formula, symmetry, theory, compression modulus [GPa]
tetragonal Pd4Zn2InSn, #123, GGA-PBEsol, 152
ScHfNi, P4/nmm, PET-OMat-S (machine-learned potential), 93